First-principles data

1. Ni7Ga [I4/mmm, No. 139]: DFT (r2SCAN) (remark: doubtful) G_Hill 94.58 GPa, Young's modulus E in the Hill approximation 246.1 GPa, elastic stiffness constant C11 284.0 GPa, elastic stiffness constant C12 167.8 GPa, elastic stiffness constant C13 168.5 GPa, elastic stiffness constant C33 279.5 GPa
2. Hf2PdC [Cmcm, No. 63]: SevenNet-l3i5 (machine-learned potential) G_Hill 31.49 GPa, Young's modulus E in the Hill approximation 88.64 GPa, Voigt-Reuss-Hill Poisson ratio ν_VRH 0.407, polycrystalline P-wave velocity 3.998 km s⁻¹, aggregate shear-wave velocity VS 1.579 km s⁻¹, Debye characteristic temperature from elastic data 213.1 K
3. Zr4N3 [R-3m, No. 166]: PET-MAD-S 1.6 (machine-learned potential) G_Hill 100.1 GPa, Young's modulus E in the Hill approximation 249.4 GPa, elastic stiffness constant C11 310.4 GPa, elastic stiffness constant C12 82.37 GPa, elastic stiffness constant C13 98.99 GPa, elastic stiffness constant C33 293.4 GPa
4. LaHg2Cd [Fm-3m, No. 225]: DFT (r2SCAN) G_Hill 17.24 GPa, Young's modulus E in the Hill approximation 47.40 GPa, elastic stiffness constant C11 82.58 GPa, elastic stiffness constant C12 53.38 GPa, elastic stiffness constant C44 19.26 GPa, Voigt-Reuss-Hill Poisson ratio ν_VRH 0.375
5. Ti5ZnSi2 [I4/mmm, No. 139]: PET-OMAD-S (machine-learned potential) G_Hill 52.58 GPa, Young's modulus E in the Hill approximation 137.1 GPa, elastic stiffness constant C11 155.4 GPa, elastic stiffness constant C12 98.93 GPa, elastic stiffness constant C13 95.57 GPa, elastic stiffness constant C33 158.5 GPa
6. Ni7Ag [Fm-3m, No. 225]: PET-OMat-S (machine-learned potential) G_Hill 80.24 GPa, Young's modulus E in the Hill approximation 210.2 GPa, elastic stiffness constant C11 247.7 GPa, elastic stiffness constant C12 152.3 GPa, elastic stiffness constant C44 113.7 GPa, Voigt-Reuss-Hill Poisson ratio ν_VRH 0.310
7. V2C [I4/mcm, No. 140]: PET-OMAD-S (machine-learned potential) G_Hill 163.1 GPa, Young's modulus E in the Hill approximation 408.4 GPa, elastic stiffness constant C11 528.8 GPa, elastic stiffness constant C12 112.5 GPa, elastic stiffness constant C13 188.5 GPa, elastic stiffness constant C33 430.8 GPa
8. ScSiSe3 [P-31m, No. 162]: rVV10 G_Hill 18.49 GPa, Young's modulus E in the Hill approximation 46.60 GPa, elastic stiffness constant C11 97.86 GPa, elastic stiffness constant C12 24.67 GPa, elastic stiffness constant C13 11.42 GPa